{"formula": "AlN(0001) surface with 3/4 of the topmost Al atoms terminated by OH and the remaining 1/4 by H2O", "case": "surface O atom (bonded to H and Al; accepting an H bond from O, donating an H bond to Cl; 0.1 Å below the adsorbate-free surface's top heavy atom) beside reacted HfCl4 (split into Cl3Hf (on O) and Cl (with no bond to the surface)), adsorbed at an areal density of 1.00/nm²", "xc": "r2SCAN+rVV10", "remark": "the slab has an unscreened polarization field; the surface is metastable, as it has a lower form; other products may be lower", "bond length O-H [Å]": 0.97, "bond length O-Al [Å]": 1.74, "hydrogen-bond length from H to its acceptor (donated to Cl) [Å]": 2.11, "hydrogen-bond length from H to its acceptor (accepted from O) [Å]": 1.44}
{"formula": "single gas-phase pair of neutral Mn and Pd atoms", "case": "projectile: Pd, target: Mn at rest, energy: lab frame, scattering: classical, potential: repulsive part, state: lowest found", "xc": "scalar-relativistic r2SCAN", "remark": "not checked against measurements", "nuclear stopping cross section (at 294 eV) [eV Å²]": 508, "nuclear stopping cross section (at 881 eV) [eV Å²]": 964, "nuclear stopping cross section (at 2937 eV) [eV Å²]": 1810, "nuclear stopping cross section (at 8811 eV) [eV Å²]": 2910}
{"formula": "reaction W(CF3)Cl5(g) + e⁻ → W(CF3)Cl4⁻(g) + Cl(g)", "xc": "ωB97M-V//ωB97X-D3(BJ)", "remark": "not checked against measurements; far from the other functionals", "thermochemical threshold energy at 0 K [eV]": -1.88}
{"formula": "wurtzite AlN with Ca on 8.33% of the cation sites and V on 4.17% of the cation sites", "case": "stress-free, one quasi-random Al42Ca4V2N48 cell", "xc": "HSE", "remark": "the same calculation in r2SCAN+rVV10 missed its lab check", "optical permittivity perpendicular to c": 4.45, "optical permittivity along c": 4.64}
{"formula": "hydroxylated (010) surface of β-Ga2O3 with terminal and bridging OH densities of 5.8 and 5.8 nm⁻², respectively", "case": "reaction O-H* + Zr(NMe2)4 → O-Zr(NMe2)3* + HNMe2 (first ligand exchange), surface supercell of 1.37 nm²", "xc": "r2SCAN+rVV10", "remark": "not checked against measurements; other bonds change too", "reaction energy (from the separated reactants to the separated products) [eV]": -1.72, "reaction energy (from the separated reactants to the adsorbed products, before desorption) [eV]": -2.69, "desorption energy of the gaseous product [eV]": 0.97}
{"formula": "wz-AlN with a cation-site Gd concentration of 16.7%", "case": "(0001) film, in-plane biaxial strain +2%, a single quasi-random Al40Gd8N48 configuration", "xc": "r2SCAN+rVV10", "mean Bader charge of Al [e]": 2.48, "mean Bader charge of Gd [e]": 1.89, "mean Bader charge of N [e]": -2.38}
{"formula": "InGaZnO4", "sg": "P2/m", "case": "vacancy of In next to a vacancy of O, with its cations ordered, on the In site with 6 O neighbours at a mean 2.19 Å and the O site with 3 In + 1 Zn neighbours at a mean 2.12 Å, net spin 1 μB at charge +2 and 2 μB at charge +1, in a metastable form at charge +1", "xc": "HSE", "remark": "one charge is never the lowest (negative U); such values missed their lab check", "relaxation energy (charge +2, from the geometry of charge +1) [eV]": 1.02, "Huang Rhys factor (charge +2, from the geometry of charge +1)": 48, "effective phonon energy (charge +2, along the +2/+1 configuration coordinate) [meV]": 17, "effective phonon energy (charge +1, along the +2/+1 configuration coordinate) [meV]": 15, "emission width at 0 K (hole capture at charge +1) [eV]": 0.43}
{"formula": "tantalum disilicide", "sg": "P6222, No. 180", "case": "Ta-site Cu, rich limits from the elemental reference phases or the onset of spontaneous vacancy formation, neglecting secondary compound phases", "xc": "PBEsol on r2SCAN geometries", "remark": "not checked against measurements", "solution energy (Ta-rich, Cu from bulk Cu) [eV]": 3.11, "solution energy (Si-rich, Cu from bulk Cu) [eV]": 1.37}
{"formula": "amorphous ternary oxide containing indium and zinc in a mole ratio of 1 to 3", "case": "O atom (neighbours Zn at 2.00 Å (which has 5 O), Zn at 2.03 Å (4 O), Zn at 2.03 Å (5 O), In at 2.11 Å (5 O); 2.57 Å from the defect) at interstitial H (charge 0; as H on metal; nearest metals Zn at 1.7 Å, Zn at 2.1 Å, Zn at 2.5 Å, Zn at 2.8 Å and Zn at 3.1 Å)", "xc": "LAK on r2SCAN geometries", "remark": "a learned potential made the glass; the structure isn't a minimum in HSE06; this form is never the stable one in HSE06", "net s spin on the atom (in its PAW sphere) [electrons]": 0.004, "net p spin on the atom (in its PAW sphere) [electrons]": 0.095}
{"formula": "non-crystalline In–Ga–Zn oxide with [In]:[Ga]:[Zn] = 3:2:1", "case": "O atom (bonded to 1 In and 2 Ga; 3.61 Å from the defect) at interstitial H (charge +1; as a hydroxyl; nearest metals Zn at 2.4 Å, Ga at 2.5 Å, In at 2.6 Å, In at 2.9 Å and Ga at 3.0 Å)", "xc": "r²SCAN", "remark": "such values missed their lab check; a learned potential made the glass", "quadrupole coupling C_Q of ¹⁷O [MHz]": 3.64, "field-gradient asymmetry η": 0.30}
{"formula": "BaRu2P2", "sg": "I4/mmm, No. 139", "case": "r²SCAN geometry", "xc": "r2SCAN + spin-orbit coupling", "ballistic conductance per area (across the (001) plane) [×10¹⁵ S/m²]": 0.230, "ballistic conductance per area (across the (100) plane) [×10¹⁵ S/m²]": 0.353, "ballistic conductance per area (across the (110) plane) [×10¹⁵ S/m²]": 0.345, "ballistic conductance per area (across the (101) plane) [×10¹⁵ S/m²]": 0.347, "ballistic conductance per area (across the (111) plane) [×10¹⁵ S/m²]": 0.340}
{"formula": "methyl-terminated amorphous SiO2 with residual OH (2.8 Si-CH3 and 1.4 OH per nm²), a model of SiOCH", "case": "TiBr4 adsorbed on a full inhibitor layer of (dimethylamino)trimethylsilane (bound by SiMe3(NMe2) + H* → SiC3H9* + C2H7N; 0.7 per nm²), supercell area of 1.45 nm²", "xc": "ωB97M-V//r2SCAN+rVV10", "remark": "not checked against measurements; one patch of a glass that a learned potential made; the slab may have a lower form", "molecular adsorption energy (negative if bound) [eV]": -0.57}